DFT results

1. Fe4Pd4Rh (I4/mmm), (100) surface plane, 7.9 Å film: r2SCAN surface energy 2.01 J/m2
2. Br2CsTl (R-3m), Tl_i^×, 28-atom cell: PBEsol total spin moment ms of the cell 1 Bohr magnetons, largest atomic spin magnetic moment 0.159 Bohr magnetons